Calculated properties

crystal	case	functional	remark	result
β-Si3N4(0001) with 6.0 NH2 and 6.0 NH per nm²	Si atom (in Cl4Si2; bonded to Cl and Si, and to N of the surface) of the adsorbed product of the step N-Si(SiCl3)Cl2* + H → N-Si(SiCl3)Cl* + HCl (earlier: Si2Cl6 binds at N-H and loses Cl as HCl; SiCl3 = trichlorosilyl), coverage 0.67 per nm²	HSE06 ΔSCF on r2SCAN+rVV10 geometries	its lab check passed, but had no case like this; the product may have lower forms; less sure, as electrons probably drifted into a level that the hole pulls down	Si 2p3/2 core-level binding energy (CLBE, from the surface's pre-adsorption vacuum level, aligned to one measured peak) 105.66 eV; binding energy offset of the silicon 2p3/2 photoemission peak from the substrate's own peak 0.98 eV
(2×1)-reconstructed Si(100) surface with each dimer atom capped by one F	surface Si atom (bonded to F and 3 Si, and to O of the adsorbate; 1.4 Å below the adsorbate-free surface's top heavy atom) beside reacted RuO4 (split into O2Ru (on Si) and 2 × O (on Si)), surface coverage 0.85 nm⁻²	HSE06 ΔSCF on r2SCAN+rVV10 geometries	its lab check passed, but had no case like this; other products may be lower	Si 2p3/2 core-level binding energy (CLBE, from the surface's pre-adsorption vacuum level, aligned to one measured peak) 107.07 eV; binding energy offset of the silicon 2p3/2 photoemission peak from the substrate's own peak 1.35 eV
non-crystalline HfO₂ carrying 6.7 OH per nm² of surface	Si atom (in SiH2; bonded to 2 H, and to 2 O of the surface) of reacted SiH2 (turned into H3OSi (with OH from the slab, on O)), surface coverage 0.84 nm⁻²	r2SCAN ΔSCF on r2SCAN+rVV10 geometries	its lab check passed, but had no case like this; one small patch, and a learned potential made the glass; other products may be lower; less sure, as electrons probably drifted into a level that the hole pulls down	Si 2p3/2 core-level binding energy (CLBE, from the surface's pre-adsorption vacuum level, aligned to one measured peak) 105.95 eV
uncovered (100) face of Si₀.₅Ge₀.₅, reconstructed into asymmetric dimers with primitive (2×2) periodicity	surface Si atom (bonded to 3 Ge, and to Ru of the adsorbate; 0.4 Å below the adsorbate-free surface's top heavy atom) beside intact adsorbed RuCp2, surface coverage 0.82 nm⁻²	PBEsol ΔSCF on r2SCAN+rVV10 geometries	its lab check passed, but had no case like this; one random arrangement of the alloy; partly dissociated, with a bond stretched by over 18%	Si 2p3/2 core-level binding energy (CLBE, from the surface's pre-adsorption vacuum level, aligned to one measured peak) 104.27 eV; binding energy offset of the silicon 2p3/2 photoemission peak from the substrate's own peak -0.02 eV
amorphous SiO2 with 4.1 OH per nm²	Si atom (in a molecule with no bond to the surface; bonded to O and 3 C) of intact adsorbed SiMe3(OH), coverage 0.69 per nm²	HSE06 ΔSCF on r2SCAN+rVV10 geometries	its lab check passed, but had no case like this; one small patch, and a learned potential made the glass; the surface is metastable, as it has a lower form	Si 2p3/2 core-level binding energy (CLBE, from the surface's pre-adsorption vacuum level, aligned to one measured peak) 106.21 eV; binding energy offset of the silicon 2p3/2 photoemission peak from the substrate's own peak -2.70 eV